DFT results

| Formula | Symmetry | Case | Functional | Remark | Result |
|---|---|---|---|---|---|
| Sr2Pd(001) surface | Pnma, no. 62 | slab thickness = 14.5 Å | LDA | - | density of states within about 0.4 eV of the Fermi level 0.509 states/eV per atom |
| CoNi3B4 | Cm, no. 8 | - | PBEsol | - | density of states within about 0.4 eV of the Fermi level 0.388 states/eV per atom; energy of mixing from CoB and NiB in the Cmcm structure -2.420 meV/atom |
| Ti2Zr2MoC5 | R3m, no. 160 | - | HISS | - | density of states within about 0.4 eV of the Fermi level 0.162 states/eV per atom |
| Pt3Al | Pm-3m | Na substituting for Al, 1 in 8 | r²SCAN+D3(BJ) | - | density of states within about 0.4 eV of the Fermi level 0.609 states/eV per atom |
| HfCuGaAl | Pmmm, no. 47 | In-for-Ga substitution (In_Ga), 1/8 substitution | r²SCAN+SOC | - | density of states within about 0.4 eV of the Fermi level 0.338 states/eV per atom |
| Hf5Ge3N | P63/mcm | neutral Ge vacancy, 36-atom cell | PBEsol | - | density of states within about 0.4 eV of the Fermi level 0.461 states/eV per atom |
| CoCu2Al2 | I4/mmm, no. 139 | - | WC | - | density of states within about 0.4 eV of the Fermi level 0.789 states/eV per atom; spin polarisation near the Fermi level -51.80 %; largest spin moment on one atom 1.469 μB |
| Sc2Pt4AlGe | Amm2, no. 38 | - | r²SCAN+rVV10 | - | density of states within about 0.4 eV of the Fermi level 0.285 states/eV per atom |
| CaYTeSe | R3m, no. 160 | neutral Y-on-Te antisite defect (Y_Te), calculated in a cell of 28 atoms | PBEsol | - | density of states within about 0.4 eV of the Fermi level 0.497 states/eV per atom |
| Nb4AuZnC2 | P-6m2 | neutral Zn vacancy, 32-atom cell | PBEsol | - | density of states within about 0.4 eV of the Fermi level 0.536 states/eV per atom |
| Zr3TiNb2N6 | P1, no. 1 | neutral Zr-site vacancy (V_Zr) (site 3 of 3), calculated in a cell of 24 atoms | PBEsol | - | density of states within about 0.4 eV of the Fermi level 0.309 states/eV per atom |
| Ca2PtAu | Fm-3m, no. 225 | neutral Pt-site vacancy (V_Pt), calculated in a cell of 32 atoms | PBEsol | - | density of states within about 0.4 eV of the Fermi level 0.473 states/eV per atom |
| Ca2CuO3 | Immm, no. 71 | Cd-for-Ca substitution (Cd_Ca), 1/10 substitution | r²SCAN+SOC | - | density of states within about 0.4 eV of the Fermi level 0.128 states/eV per atom |
| CaIn5O8 | F-43m, no. 216 | Pb-for-In substitution (Pb_In) (4-fold site), 1/20 substitution | r²SCAN+SOC | - | density of states within about 0.4 eV of the Fermi level 0.075 states/eV per atom |
| Pt2Si | P31m, no. 157 | - | SCAN+rVV10 | - | density of states within about 0.4 eV of the Fermi level 0.205 states/eV per atom |
| Cu2Al5 | R-3m | - | rev-vdW-DF2 | - | density of states within about 0.4 eV of the Fermi level 0.344 states/eV per atom |
| Hf2Pd2Cu2InGa | P-4m2, no. 115 | - | r²SCAN+SOC | - | density of states within about 0.4 eV of the Fermi level 0.359 states/eV per atom |
| YSi2 | P6/mmm, no. 191 | Ag-for-Y substitution (Ag_Y), 1/8 substitution | r²SCAN+SOC | - | density of states within about 0.4 eV of the Fermi level 0.458 states/eV per atom |
| TiMo2RuN4 | P-3m1, no. 164 | B-for-N substitution (B_N) (next to 3 Mo and 3 Ru), 1/16 substitution | HISS | - | density of states within about 0.4 eV of the Fermi level 0.287 states/eV per atom |
| ScTi2VO6 | R3, no. 146 | - | r2SCAN | doubtful: the run may have ended in a false, metastable or unconverged electronic or spin state | density of states within about 0.4 eV of the Fermi level 0.456 states/eV per atom; spin polarisation near the Fermi level 62.77 %; largest spin moment on one atom 2.099 μB |
| Ba2SrAg6 | P6/mmm, no. 191 | Pb-for-Ag substitution (Pb_Ag), 5.56% Pb doping | HSE06 | - | density of states within about 0.4 eV of the Fermi level 0.380 states/eV per atom |
| La3ZnO | Imma, no. 74 | - | TM | - | density of states within about 0.4 eV of the Fermi level 0.735 states/eV per atom |
| La3Rh2Pt7 | C2/m, no. 12 | - | PBEsol | - | density of states within about 0.4 eV of the Fermi level 0.748 states/eV per atom |
| Zr2FeSi2 | C2/m | neutral C interstitial, 30-atom cell | r2SCAN | - | density of states within about 0.4 eV of the Fermi level 0.532 states/eV per atom |